DFT results

We ran r2SCAN+rVV10 on Mo(110) bonded to wurtzite-structured ZnO(10−10) and found that its separation between the metal and substrate slabs is 2.03 Å.
When the amorphous Hf<sub>2</sub>La<sub>2</sub>O<sub>7</sub>/4H-SiC heterojunction is calculated with r2SCAN with hybrid band edges (remark: a learned potential made the glass; this method failed a lab check: barrier for electrons), the electron injection barrier is 0.593 eV.
When monolayer MoS<sub>2</sub> stacked on monolayer PtSe<sub>2</sub> is calculated with r2SCAN+rVV10 with HSE06 band edges (remark: this method failed a lab check: barrier for holes), the barrier height for holes going from PtSe<sub>2</sub> to MoS<sub>2</sub> is 0.364 eV.
We ran DFT-r2SCAN on AlTa<sub>6</sub>C<sub>6</sub>O<sub>2</sub> [P-4m2, tetragonal] and found that its ΔH<sub>f</sub> is -1.2 eV per atom.
We ran DFT-r2SCAN on ThCr2Si2-type Co<sub>2</sub>LaSi<sub>2</sub> [I4/mmm, tetragonal] and found that its B<sub>0</sub> is 110 GPa.
When In0.8125Ga0.1875As/Al0.3125Ga0.6875P0.125Sb0.875 on InP(001) is calculated with HSE06 + spin-orbit coupling, the barrier height for electrons going from In<sub>0.8125</sub>Ga<sub>0.1875</sub>As to Al<sub>0.3125</sub>Ga<sub>0.6875</sub>P<sub>0.125</sub>Sb<sub>0.875</sub> is 1.06 eV, the barrier height for holes going from In<sub>0.8125</sub>Ga<sub>0.1875</sub>As to Al<sub>0.3125</sub>Ga<sub>0.6875</sub>P<sub>0.125</sub>Sb<sub>0.875</sub> is -0.495 eV, the calculated band gap E<sub>g</sub> of In<sub>0.8125</sub>Ga<sub>0.1875</sub>As is 0.421 eV and the calculated band gap E<sub>g</sub> of Al<sub>0.3125</sub>Ga<sub>0.6875</sub>P<sub>0.125</sub>Sb<sub>0.875</sub> is 0.983 eV.
We ran r2SCAN+rVV10 on P-3m1 CaI2(0001) on Fd-3m C(111) and found that its shortest interatomic distance across the interface is 3.09 Å.
When Bi<sub>2</sub>Ca<sub>4</sub>O<sub>9</sub> [P6<sub>3</sub>/m, hexagonal] is calculated with DFT-r2SCAN, the ΔH<sub>f</sub> is -2.2 eV per atom.
When fcc Pt(100)/cubic LiCl(100) is calculated with r2SCAN+rVV10, the shortest interatomic distance across the interface is 2.59 Å and the potential step due to the interface dipole is 1.40 eV.
When C2/c Pd5B2(201) on P42/mnm SnO2(101), fit 4 is calculated with r2SCAN+rVV10 with HSE06 band edges (remark: this method failed a lab check: a barrier's change between two metals on one substrate), the n-type barrier height is -0.101 eV and the p-type barrier height is 2.95 eV.
We ran r2SCAN+rVV10 with HSE06 band edges on a film of orthorhombic PbCl<sub>2</sub>(100) on hexagonal CdSe(10-10), fit 4 and found that its barrier height for holes going from PbCl<sub>2</sub> to CdSe is -1.71 eV and its barrier height for electrons going from CdSe to PbCl<sub>2</sub> is 1.09 eV.
We ran DFT-r2SCAN on the (001) surface of Co3Ni [Pmma] and found that its WF is 4.8 eV.
We ran r2SCAN+rVV10 on Fm-3m Pt(111) on R-3m NaTlO2(10-14) and found that its shortest interatomic distance across the interface is 2.09 Å and its potential step due to the interface dipole is 1.90 eV.
We ran r2SCAN+rVV10 on cubic BaSe(100)/cubic PbS(100) and found that its work of separation per unit area is 0.484 J m⁻², its shortest interatomic distance across the interface is 3.20 Å and its potential step due to the interface dipole is -0.668 eV.
When a film of β-PbF<sub>2</sub>(110) on orthorhombic Ag<sub>2</sub>SeO<sub>4</sub>(011) is calculated with r2SCAN+rVV10 with HSE06 band edges, the barrier height for holes going from PbF<sub>2</sub> to Ag<sub>2</sub>SeO<sub>4</sub> is -1.26 eV and the barrier height for electrons going from Ag<sub>2</sub>SeO<sub>4</sub> to PbF<sub>2</sub> is 2.13 eV.
When a film of hexagonal WN(10-10) on cubic Li<sub>2</sub>Te(110), fit 3 is calculated with r2SCAN+rVV10 with HSE06 band edges (remark: this method failed a lab check: a barrier's change between two metals on one substrate), the n-type barrier height is 2.12 eV and the p-type barrier height is 0.803 eV.
When a film of hexagonal Ni<sub>3</sub>N(10-11) on cubic CuI(110) is calculated with r2SCAN+rVV10 with HSE06 band edges (remark: this method failed a lab check: a barrier's change between two metals on one substrate), the n-type barrier height is 1.66 eV and the p-type barrier height is 0.895 eV.
We ran r2SCAN+rVV10 on fcc Au(110)/vacancy-ordered double perovskite Cs<sub>2</sub>ZrCl<sub>6</sub>(110), fit 2 (remark: this method failed a lab check: work of separation) and found that its work of separation per unit area is 0.307 J m⁻².
We ran r2SCAN+rVV10 on cubic HoTe(100)/cubic NaBr(100), fit 2 (remark: this method failed a lab check: work of separation) and found that its work of separation per unit area is 0.220 J m⁻².
We ran HSE06 + spin-orbit coupling on the In<sub>0.3125</sub>Ga<sub>0.6875</sub>As<sub>0.125</sub>Sb<sub>0.875</sub>/In<sub>0.5</sub>Al<sub>0.5</sub>As<sub>0.5</sub>Sb<sub>0.5</sub> heterojunction grown on GaSb(001) and found that its barrier height for electrons going from In<sub>0.3125</sub>Ga<sub>0.6875</sub>As<sub>0.125</sub>Sb<sub>0.875</sub> to In<sub>0.5</sub>Al<sub>0.5</sub>As<sub>0.5</sub>Sb<sub>0.5</sub> is 0.203 eV, its barrier height for holes going from In<sub>0.3125</sub>Ga<sub>0.6875</sub>As<sub>0.125</sub>Sb<sub>0.875</sub> to In<sub>0.5</sub>Al<sub>0.5</sub>As<sub>0.5</sub>Sb<sub>0.5</sub> is 0.498 eV, its calculated band gap E<sub>g</sub> of In<sub>0.3125</sub>Ga<sub>0.6875</sub>As<sub>0.125</sub>Sb<sub>0.875</sub> is 0.333 eV and its calculated band gap E<sub>g</sub> of In<sub>0.5</sub>Al<sub>0.5</sub>As<sub>0.5</sub>Sb<sub>0.5</sub> is 1.03 eV.
We ran r2SCAN+rVV10 with HSE06 band edges on Pnma SrZrO3(010) on F-43m GaAs(100), fit 2 and found that its barrier height for holes going from SrZrO<sub>3</sub> to GaAs is -2.81 eV and its barrier height for electrons going from GaAs to SrZrO<sub>3</sub> is 1.18 eV.
We ran r2SCAN+rVV10 with HSE06 band edges on monolayer In2Se3-up stacked on monolayer HfSeS and found that its barrier height for electrons going from HfSeS to In<sub>2</sub>Se<sub>3</sub>-up is -0.657 eV.
When LaY2BiTa2O12 [P2/c] is calculated with DFT-r2SCAN, the volume is 13 Å^3/atom.
When W(110) bonded to anti-anatase-structured Mo<sub>2</sub>N(100) is calculated with r2SCAN+rVV10, the interface separation energy is 4.57 J m⁻², the effective work of adhesion min(W<sub>sep</sub>, 2γ_metal) is 4.57 J m⁻², the Young contact angle θ<sub>Y</sub> is 80.2 ° and the separation between the metal and substrate slabs is 2.27 Å.
We ran r2SCAN with HSE06 band edges on GdSi deposited on Si(001) (remark: 4f levels left out) and found that its n-type barrier height is 0.333 eV and its p-type barrier height is 0.786 eV.
We ran r2SCAN+rVV10 with HSE06 band edges on a film of trigonal CaSb<sub>2</sub>O<sub>6</sub>(10-11) on InSe(0001) [P6<sub>3</sub>/mmc] and found that its barrier height for holes going from CaSb<sub>2</sub>O<sub>6</sub> to InSe is -2.80 eV and its barrier height for electrons going from InSe to CaSb<sub>2</sub>O<sub>6</sub> is 0.887 eV.
We ran r2SCAN+rVV10 with HSE06 band edges on a film of trigonal Ag<sub>2</sub>F(01-11) on antifluorite Na<sub>2</sub>Te(110) (remark: this method failed a lab check: a barrier's change between two metals on one substrate) and found that its n-type barrier height is 1.33 eV and its p-type barrier height is 1.39 eV.
When HgGa2O4 [Fd-3m] is calculated with DFT-HSE06, the calculated energy band gap is 2.2 eV.
We ran r2SCAN+rVV10 with HSE06 band edges on P42/n Nb3Si(100) on I4/mmm Ba4Sb2O(001) (remark: this method failed a lab check: a barrier's change between two metals on one substrate) and found that its n-type barrier height is 0.180 eV and its p-type barrier height is 0.776 eV.
When a film of cubic KZnF<sub>3</sub>(100) on tetragonal K<sub>2</sub>MgH<sub>4</sub>(001) is calculated with r2SCAN+rVV10 with HSE06 band edges, the barrier height for holes going from KZnF<sub>3</sub> to K<sub>2</sub>MgH<sub>4</sub> is -1.67 eV and the barrier height for electrons going from K<sub>2</sub>MgH<sub>4</sub> to KZnF<sub>3</sub> is 0.106 eV.
We ran r2SCAN with HSE06 band edges on an Ir gate on amorphous Al<sub>2</sub>O<sub>3</sub> (remark: a learned potential made the glass; doubtful) and found that its p-type barrier height is 3.51 eV.
We ran r2SCAN+rVV10 on Fm-3m PbS(111) on R-3 Zn2SiO4(21-31) and found that its work of separation per unit area is 1.01 J m⁻², its shortest interatomic distance across the interface is 2.22 Å and its potential step due to the interface dipole is -1.10 eV.